Calculated properties

tetragonal Ta2NiRu [I4/mmm] by r²SCAN → real dielectric function ε1(633 nm) 0.67, optical dielectric constant (imaginary part, 633 nm) 30
Ta5CrRu4 [P4/mmm] by r²SCAN → real dielectric function ε1(633 nm) 10, optical dielectric constant (imaginary part, 633 nm) 26
Mg5Ag2Ga5 [C2/m] by r²SCAN → real dielectric function ε1(633 nm) -16, optical dielectric constant (imaginary part, 633 nm) 29
orthorhombic Sr3PdAu2 [Cmmm] by r²SCAN → real dielectric function ε1(633 nm) -3.6, optical dielectric constant (imaginary part, 633 nm) 11
tetragonal CaY2Mg [P4/mmm] by r²SCAN → real dielectric function ε1(633 nm) -6.6, optical dielectric constant (imaginary part, 633 nm) 13
tetragonal Sc8Rh [I4/mmm] by r²SCAN → real dielectric function ε1(633 nm) -4.1, optical dielectric constant (imaginary part, 633 nm) 13
tetragonal La2RuIr3Ge4 [P-4m2] by r²SCAN → real dielectric function ε1(633 nm) 1.5, optical dielectric constant (imaginary part, 633 nm) 17
orthorhombic Hf3NiCu2 [Cmmm] by r²SCAN → real dielectric function ε1(633 nm) -2.2, optical dielectric constant (imaginary part, 633 nm) 14
Y4Pd3Sn [Pmm2] by r²SCAN → real dielectric function ε1(633 nm) -3.1, optical dielectric constant (imaginary part, 633 nm) 14
trigonal SrLaPt2As2 [P-3m1] by r²SCAN → real dielectric function ε1(633 nm) 0.74, optical dielectric constant (imaginary part, 633 nm) 8.5
rhombohedral Al2Ti5N3 [R-3m] by r²SCAN → real dielectric function ε1(633 nm) -0.38, optical dielectric constant (imaginary part, 633 nm) 20
cubic TiPtCuGa [F-43m] by r²SCAN → real dielectric function ε1(633 nm) 5.7, optical dielectric constant (imaginary part, 633 nm) 19
orthorhombic Pd8SnBi2 [Immm] by r²SCAN → real dielectric function ε1(633 nm) -7.8, optical dielectric constant (imaginary part, 633 nm) 20
orthorhombic Ca2MgNi2 [Immm] by r²SCAN → real dielectric function ε1(633 nm) -5.1, optical dielectric constant (imaginary part, 633 nm) 18
tetragonal LaMg8Ni4 [I4/mmm] by r²SCAN → real dielectric function ε1(633 nm) -3.3, optical dielectric constant (imaginary part, 633 nm) 17
Tl2Pb7 [P-31m] by r²SCAN → real dielectric function ε1(633 nm) -14, optical dielectric constant (imaginary part, 633 nm) 26
tetragonal CaNbGe [P4/nmm] by r²SCAN → real dielectric function ε1(633 nm) 12, optical dielectric constant (imaginary part, 633 nm) 18
orthorhombic Zr3Zn3Al2 [Cmcm] by r²SCAN → real dielectric function ε1(633 nm) -2.1, optical dielectric constant (imaginary part, 633 nm) 16
hexagonal La2Pd2GeBi [P-6m2] by r²SCAN → real dielectric function ε1(633 nm) -0.67, optical dielectric constant (imaginary part, 633 nm) 9.6
tetragonal Sr2Au4Ge3Bi [P-4m2] by r²SCAN → real dielectric function ε1(633 nm) -1.4, optical dielectric constant (imaginary part, 633 nm) 12
hexagonal ErOs2 [P6_3/mmc] by r²SCAN → real dielectric function ε1(633 nm) -1.8, optical dielectric constant (imaginary part, 633 nm) 35
tetragonal SrMg4 [I4/m] by r²SCAN → real dielectric function ε1(633 nm) -21, optical dielectric constant (imaginary part, 633 nm) 12
Ba2MgRuO6 [Fm-3m] by r²SCAN → real dielectric function ε1(633 nm) 9.6, optical dielectric constant (imaginary part, 633 nm) 7.5
monoclinic NiCuGa [Cm] by r²SCAN → real dielectric function ε1(633 nm) -4.8, optical dielectric constant (imaginary part, 633 nm) 11